Task: estimate the r2SCAN+U+rVV10 result for Fe2K3Cl8 (P-1).
Answer: field gradient Vzz (Fe) 10.2 ×10²¹ V/m² and field gradient's asymmetry (Fe) 0.11

Q: What does r2SCAN+rVV10 give for In2Te2S (I4_1md)?
A: The field gradient Vzz (S) is -14.2 ×10²¹ V/m², the field gradient's asymmetry (S) is 0.60, the quadrupole coupling size (S) is 23.9 MHz and the highest NQR line (S) is 12.6 MHz.

Task: estimate the r2SCAN+rVV10 result for Al3Te3I (Pnma).
Answer: field gradient Vzz (I) 47.8 ×10²¹ V/m², field gradient's asymmetry (I) 0.18, quadrupole coupling size (I) 796 MHz and highest NQR line (I) 237 MHz

Q: What does r²SCAN give for InAsF6 (R-3)?
A: The field gradient Vzz (In) is 0.41 ×10²¹ V/m², the field gradient's asymmetry (In) is 0.00, the quadrupole coupling size (In) is 7.58 MHz, the highest NQR line (In) is 1.26 MHz, the field gradient Vzz (As) is -0.37 ×10²¹ V/m² and the field gradient's asymmetry (As) is 0.00.

Q: What does r²SCAN give for ZnHf2Ge2 (C2/m)?
A: The field gradient Vzz (Zn) is 2.89 ×10²¹ V/m², the field gradient's asymmetry (Zn) is 0.37, the quadrupole coupling size (Zn) is 8.53 MHz and the highest NQR line (Zn) is 2.50 MHz.

Task: estimate the r2SCAN+rVV10 result for GaScBa2Te5 (Cmc2_1).
Answer: field gradient Vzz (Sc) 0.85 ×10²¹ V/m², field gradient's asymmetry (Sc) 0.80, quadrupole coupling size (Sc) 4.52 MHz, highest NQR line (Sc) 0.902 MHz, field gradient Vzz (Ga) -3.89 ×10²¹ V/m² and field gradient's asymmetry (Ga) 0.62

Q: What does r²SCAN give for Sn2GaTa5 (I4/mcm)?
A: The field gradient Vzz (Ga) is 4.53 ×10²¹ V/m², the field gradient's asymmetry (Ga) is 0.00, the quadrupole coupling size (Ga) is 18.8 MHz, the highest NQR line (Ga) is 9.38 MHz, the field gradient Vzz (Sn) is 12.3 ×10²¹ V/m² and the field gradient's asymmetry (Sn) is 0.10.

Task: estimate the r²SCAN result for RuZnTlF6 (Imma).
Answer: field gradient Vzz (Ru) -22.2 ×10²¹ V/m², field gradient's asymmetry (Ru) 0.27, quadrupole coupling size (Ru) 247 MHz and highest NQR line (Ru) 73.0 MHz

Task: estimate the r2SCAN+rVV10 result for Y3GeTe2 (C2/m).
Answer: field gradient Vzz (Ge) 0.35 ×10²¹ V/m², field gradient's asymmetry (Ge) 0.16, quadrupole coupling size (Ge) 1.64 MHz and highest NQR line (Ge) 0.272 MHz

Q: What does r2SCAN+U give for FeCoSbO6 (P-31c)?
A: The field gradient Vzz (Sb) is 6.09 ×10²¹ V/m², the field gradient's asymmetry (Sb) is 0.00, the quadrupole coupling size (Sb) is 79.9 MHz, the highest NQR line (Sb) is 24.0 MHz, the field gradient Vzz (O) is -11.7 ×10²¹ V/m² and the field gradient's asymmetry (O) is 0.22.

Q: What does r2SCAN+rVV10 give for C8H20Br2CoN4O4 (P2_1/c)?
A: The field gradient Vzz (Co) is 10.7 ×10²¹ V/m², the field gradient's asymmetry (Co) is 0.42, the quadrupole coupling size (Co) is 108 MHz, the highest NQR line (Co) is 22.8 MHz, the field gradient Vzz (Br) is 11.0 ×10²¹ V/m² and the field gradient's asymmetry (Br) is 0.29.

Task: estimate the r²SCAN result for Al8Ga2Pt (C2/m).
Answer: field gradient Vzz (Ga) 4.76 ×10²¹ V/m², field gradient's asymmetry (Ga) 0.02, quadrupole coupling size (Ga) 19.7 MHz and highest NQR line (Ga) 9.83 MHz

Q: What does r²SCAN give for Np2PbO8 (C2/m)?
A: The field gradient Vzz (Pb) is -16.9 ×10²¹ V/m², the field gradient's asymmetry (Pb) is 0.09, the field gradient Vzz (Np) is -113 ×10²¹ V/m² and the field gradient's asymmetry (Np) is 0.96.

Q: What does r²SCAN give for ScSi4B18C (C2/m)?
A: The field gradient Vzz (Sc) is 1.71 ×10²¹ V/m², the field gradient's asymmetry (Sc) is 0.30, the quadrupole coupling size (Sc) is 9.10 MHz, the highest NQR line (Sc) is 1.93 MHz, the field gradient Vzz (C) is 1.62 ×10²¹ V/m² and the field gradient's asymmetry (C) is 0.02.

Q: What does r2SCAN+rVV10 give for KHg(CN)2Cl·H2O (Pnma)?
A: The field gradient Vzz (K) is -1.66 ×10²¹ V/m², the field gradient's asymmetry (K) is 0.48, the quadrupole coupling size (K) is 2.43 MHz, the highest NQR line (K) is 1.26 MHz, the field gradient Vzz (O) is -14.9 ×10²¹ V/m² and the field gradient's asymmetry (O) is 0.81.

Q: What does r²SCAN give for ZrMgAs (P4/nmm)?
A: The field gradient Vzz (Mg) is 0.63 ×10²¹ V/m², the field gradient's asymmetry (Mg) is 0.00, the quadrupole coupling size (Mg) is 3.04 MHz, the highest NQR line (Mg) is 0.911 MHz, the field gradient Vzz (Zr) is -4.75 ×10²¹ V/m² and the field gradient's asymmetry (Zr) is 0.00.

Task: estimate the r²SCAN result for Sn2InAgBa (I-4m2).
Answer: field gradient Vzz (In) -8.37 ×10²¹ V/m², field gradient's asymmetry (In) 0.00, quadrupole coupling size (In) 156 MHz, highest NQR line (In) 26.0 MHz, field gradient Vzz (Sn) -12.2 ×10²¹ V/m² and field gradient's asymmetry (Sn) 0.42

Task: estimate the r²SCAN result for GdAuSe2 (P-421m).
Answer: field gradient Vzz (Gd) -6.51 ×10²¹ V/m², field gradient's asymmetry (Gd) 0.65, quadrupole coupling size (Gd) 200 MHz, highest NQR line (Gd) 107 MHz, field gradient Vzz (Se) 18.7 ×10²¹ V/m² and field gradient's asymmetry (Se) 0.81

Q: What does r²SCAN give for HfCoAl2 (Cmcm)?
A: The field gradient Vzz (Hf) is -23.3 ×10²¹ V/m², the field gradient's asymmetry (Hf) is 0.53, the quadrupole coupling size (Hf) is 1900 MHz, the highest NQR line (Hf) is 395 MHz, the field gradient Vzz (Co) is 2.92 ×10²¹ V/m² and the field gradient's asymmetry (Co) is 0.42.

Q: What does r²SCAN give for AuLa2O2 (I4/mmm)?
A: The field gradient Vzz (La) is 4.21 ×10²¹ V/m², the field gradient's asymmetry (La) is 0.00, the quadrupole coupling size (La) is 21.0 MHz, the highest NQR line (La) is 4.49 MHz, the field gradient Vzz (O) is 0.53 ×10²¹ V/m² and the field gradient's asymmetry (O) is 0.00.

Q: What does r²SCAN give for CdHgTi4N2 (P-6m2)?
A: The field gradient Vzz (Cd) is -17.6 ×10²¹ V/m², the field gradient's asymmetry (Cd) is 0.00, the field gradient Vzz (N) is -0.27 ×10²¹ V/m², the field gradient's asymmetry (N) is 0.00, the quadrupole coupling size (N) is 0.131 MHz and the highest NQR line (N) is 0.098 MHz.

Task: estimate the r²SCAN result for Al4Fe5Nb (P4/mmm).
Answer: field gradient Vzz (Nb) -4.74 ×10²¹ V/m², field gradient's asymmetry (Nb) 0.02, quadrupole coupling size (Nb) 36.7 MHz and highest NQR line (Nb) 6.12 MHz

Task: estimate the r²SCAN result for Zr5Fe2 (C2/c).
Answer: field gradient Vzz (Fe) 5.57 ×10²¹ V/m² and field gradient's asymmetry (Fe) 0.79

Q: What does r2SCAN+rVV10 give for Np3LaRb4Se8 (R-3m)?
A: The field gradient Vzz (La) is 4.29 ×10²¹ V/m², the field gradient's asymmetry (La) is 0.00, the quadrupole coupling size (La) is 21.4 MHz and the highest NQR line (La) is 4.58 MHz.